Calculated properties

Ge2LaNbO6 in R3
functional: vdW-DF2
remark: doubtful: it relaxed to a cell whose proportions differ from the given one's by over 8%
average electron effective mass: 1.96 m0

Al5As2Sb3 in Imm2
functional: PBEsol
average electron effective mass: 0.34 m0

CsRb$_{2}$Au$_{3}$Sb$_{2}$ in R$\bar{3}$m
functional: MS0
remark: doubtful
average electron effective mass: 0.37 m0

ZnCd$_{4}$SeTe$_{4}$ in Imm2
functional: AM05
average electron effective mass: 0.07 m0

In$_{2}$Al$_{4}$AsSb$_{5}$ in P3m1
functional: HSE06
average electron effective mass: 0.10 m0

HgGa4P4S in R3m
functional: HSE06
average electron effective mass: 0.13 m0

FrCsAgScCl$_{6}$ in F$\bar{4}$3m
functional: r2SCAN+rVV10+SOC
remark: doubtful
average electron effective mass: 6.09 m0

Ba$_{3}$O$_{2}$Te in P$\bar{3}$m1
functional: TASK
average electron effective mass: 0.47 m0